Crystal & Space group & System & Method & Remark & Result \\
\hline
ligand-exchange pathway from In(CH3)3 + Zn(C2H5)2 to In(C2H5)(CH3)2 + Zn(C2H5)(CH3) in the gas phase & - & - & ωB97X-D3(BJ) & - & length of the reacting In–C bond in the first reactant 2.15 Å; MBO of the reacting In–C bond in reactant 1 1.03; Hirshfeld charge of In in the first reactant 0.60 e; Zn–C interatomic distance for the bond undergoing reaction in the second reactant 1.96 Å; Mayer's bond order for the reacting zinc-carbon bond in the second-listed reactant 0.97; Hirshfeld charge on Zn in the second reactant 0.48 e \\
detachment of CH3C(CH)CHC(CH2)CH3 from the Ru adatom of Ru(CH3C(CH)CHC(CH2)CH3)* on Ru(10-15), with CH3C(CH)CHC(CH2)CH3 remaining on the surface & - & - & rev-vdW-DF2 & this method missed its lab check; the barrier may be far too high, as the path may not begin at the reactant's lowest pose & activation energy (Ea) relative to the adsorbed reactant state 1.44 eV \\
WSi2 & I4/mmm & free-standing 1.65 nm diameter [100] nanowire, 51 atoms per repeat, as W17Si34 & r2SCAN & - & fractional coordination loss 1 − ⟨Z⟩/Z_bulk of the ideal cut (neighbors within 3.13 Å) 16 %; fraction of atoms with CN < CN_bulk in the ideal bulk-truncated structure 45 % \\
the reaction Al(CH3)3Cl* + Rh(CO)2* → Al(CH3)2Cl* + Rh(CH3)(CO)2* on Rh(111) & - & - & harmonic transition-state theory on optB88-vdW//rev-vdW-DF2 & the same calculation in rev-vdW-DF2 missed its lab check on barriers; the barrier may be too low, as DFT didn't follow the whole path; only an estimate, as no saddle converged & lg(k_rev/s⁻¹) at 300 °C, site-normalised, unit coverages 2.4 \\
threefold-coordinated Si atom with one dangling bond and three Si neighbours, near the interface between SiO2 and Si(001) & - & 0.7 Å into the Si from interface 2, total charge 0, reaction: Si• + H2 → Si-H + H & RPBE & one path at one site in one model; the released atom ends up bonded, not free; an end point may not be fully relaxed; more than one step, with one saddle converged; the same calculation in HSE06 missed its lab check & energy of the transition state with respect to the neutral dangling bond plus free H2 1.53 eV \\
SiO2 on Si0.75Ge0.25(001) with the in-plane lattice parameter of the Si0.75Ge0.25 fixed to that of Si & - & Si dangling bond (backed by two Si and one Ge, a model of the Pb1 centre) near the interface, in the Si0.75Ge0.25, 1.0 Å away from interface 1 & HSE06 & one site in one model; this method missed its lab check & isotropic part of the 29Si hyperfine tensor at the atom with the largest spin, charge state 0 -332.4 MHz \\
amorphous In-Ga-Zn-O (In:Ga:Zn = 3:2:1) & - & O atom (bonded to 3 In and 1 Zn; 2.73 Å from the defect) at an O vacancy (charge 0; the missing O was bonded to 3 In and 1 Ga; nearest metals Ga at 1.4 Å, In at 1.8 Å, In at 2.3 Å, In at 2.9 Å and Ga at 3.7 Å) & LAK on r2SCAN geometries & such values missed their lab check; a learned potential made the glass; the structure isn't a minimum in HSE06 & electric quadrupole coupling constant C_Q of the O-17 nucleus 3.70 MHz \\
carbon-doped oxide (SiCOH) with one CH3 for every three Si (amorphous Si30C10O55H30 model) & - & one CH4 molecule & transition-state theory on r2SCAN+rVV10 & not checked against measurements; the glass is a bond-switching model; uncertain by an order of magnitude or more; a real film may be far more permeable; in some cells a lower path may be missing & base-10 logarithm of the dilute-gas permeability P in mol/(m s Pa) at 25 °C, median across 5 cells -24.7; base-10 logarithm of the dilute-gas permeability P in mol/(m s Pa) at 200 °C, median across 5 cells -20.9; base-10 logarithm of the dilute-gas permeability P in mol/(m s Pa) at 400 °C, median across 5 cells -18.9 \\
cubic nickel & Fm-3m, #225 & pure shear stress on the (111) plane in the [11-2] direction & PBEsol & - & ε⊥ (normal to the slip plane) at shear strain γ = 1.4% 0.0 %; ε⊥ (normal to the slip plane) at shear strain γ = 3.5% 0.1 %; ε⊥ (normal to the slip plane) at shear strain γ = 7% 0.3 %; ε⊥ (normal to the slip plane) at shear strain γ = 10.5% 0.6 %; ε⊥ (normal to the slip plane) at shear strain γ = 12.2% 0.8 %; ε⊥ (normal to the slip plane) at shear strain γ = 14% 1.0 % \\
RuO2 & P42/mnm & H migration by the interstitial mechanism, no tunneling, in the fastest direction, along [001] & r2SCAN + harmonic transition-state theory & not checked against measurements; run without spin, though r2SCAN would give the crystal moments & log₁₀ D (D in m²/s) at 100 °C -16.6; log₁₀ D (D in m²/s) at 400 °C -11.9; log₁₀ D (D in m²/s) at 800 °C -9.6; Arrhenius activation energy Ea of diffusion at 400 °C 0.79 eV; common logarithm of the diffusion frequency factor D₀ in m²/s at 400 °C -5.9 \\
gaseous CH3CHOH & - & - & ωB97M-V//ωB97X-D3(BJ) & - & multiplicity of the most stable spin state 2 \\
cubic Au3Cd & Pm-3m, #221 & - & r2SCAN & not checked against measurements & fraction of the Fermi surface area on open sheets 94 %; fraction of the total Fermi surface area in closed hole pockets 6 % \\
GaAs & F-43m & recoiling As atom, bonded to 4 Ga, 144-atom cell at 0 K, kicked along [1 0.08 0.09], 55° from pointing at a bonded neighbour, on a line that passes 1.5 Å from the Ga atom 4.5 Å ahead, one trajectory after a recoil of 14.3 eV & HSE06 on r2SCAN geometries & not checked against measurements & excess potential energy ΔE_pot over the pristine lattice at the trajectory's highest-energy snapshot 12.70 eV \\
nitrogen vacancy near the a-Al2O3/a-Si3N4 interface & - & 0.2 Å from interface 2 in a-Si3N4, coordinated by 2 Al and 2 Si & HISS & one site in one model; the same calculation in HSE06 missed its lab check & (0/-1) charge transition level above the a-Si3N4 VBM 2.71 eV \\
gaseous Hacnac & - & name: 4-methylamino-3-penten-2-one & B2GP-PLYP-D3(BJ)//ωB97X-D3(BJ) & more diffuse functions might bind the anion more; the ion is at best metastable; a dipole-bound anion wouldn't show in this basis & adiabatic electron affinity Eea -0.48 eV \\
Mn-doped monoclinic HfO2 (P21/c) with Mn on 9.38% of cation sites and charge-compensating vacancies on 4.69% of O sites & - & stress-free, Hf29Mn3O61 SQS supercell, one configuration & r2SCAN+rVV10 & not checked against measurements; the polar phase is strongly distorted & energy relative to the polar orthorhombic Pca2_1 phase -28.1 meV per formula unit \\